Calculated properties

DD-r²SCANH run on Rb2SeCl4IBr (I4mm), [100], [001] shear strain component = +2.25% finished: calculated E_g^dir = 3.537 eV